Calculations on Sc4Zr5S9 (space group P-6m2) with r2SCAN+rVV10 yield an average potential for lithium uptake down to 0.05 V of 0.25 V, a lithium storage capacity with a lower cutoff voltage of 0.05 V of 522 mAh/g and a volume change on Li uptake down to 0.05 V of 95 %.
With r²SCAN, we obtain for LiTaWN4 (space group P-1) a V/N of 12.6 Å³ per atom.